DFT results

Task: estimate the r²SCAN + T-matrix and Boltzmann transport result for the Sn$_{Ga}$ defect in IGZO [R3m] (ordered model, q = +1, n$_{def}$ = 1×10²⁰ cm⁻³, without phonon-carrier scattering) (remark: this method missed its lab check on dopants that give free carriers; the real, disordered material conducts heat much less well).
Answer: mean inverse phonon lifetime at 1.5 THz from the defect mass difference alone 0.32 ns⁻¹

Q: What does HSE06 give for Ir on Ta's site in Ta3N5 [Cmcm] (on the 8f site with 6 N neighbours at a mean 2.09 Å)?
A: The d$_{min}$(Ir–N), q = +3 is 1.96 angstrom, the Ir off-site displacement, q = +3 is 0.10 angstrom, the d$_{min}$(Ir–N), q = +2 is 1.97 angstrom, the Ir off-site displacement, q = +2 is 0.26 angstrom, the d$_{min}$(Ir–N), q = 0 is 1.84 angstrom and the Ir off-site displacement, q = 0 is 0.16 angstrom.

Task: estimate the HSE06 result for the N$_{O}$ defect in zirconium(IV) silicate [I4$_{1}$/amd] (charge +2, spin 1/2, about C1 symmetry, nucleus: Zr with 7 O at 2.02 to 2.45 Å and 1 N at 2.21 Å, 2.21 Å from the atom with the most spin) (remark: a lower, rearranged state exists; the isotropic part is numerically unsure by about 3 MHz; the isotropic part lacks core polarization).
Answer: ⁹¹Zr isotropic hyperfine coupling constant 6.59 MHz

Task: estimate the transition-state theory on r²SCAN+rVV10 result for the reaction Si-O + NH3 → Si-NH2 + H-O of one molecule with one Si-O bond in glassy Y$_{2}$Si$_{2}$O$_{7}$ (scission of a representative 1.67 Å bond, with 4 O around the attacked silicon and 2 Si subtending 123° at the leaving oxygen) (remark: not checked against measurements; a learned potential made the glass; other bonds change too; may be several orders of magnitude too high; the search is unsure in glasses with a metal; rough, as the saddle's unstable mode wasn't resolved; no tunnelling or back reaction).
Answer: reaction rate per bond at 25 °C in equilibrium with a gas reservoir at 1 bar (log10 of the value in s⁻¹) -42.1